Simulation summary

crystal	space group	theory	volume [Å3/atom]
LiGaCrO4	C2/c, No. 15	r²SCAN+U	9.9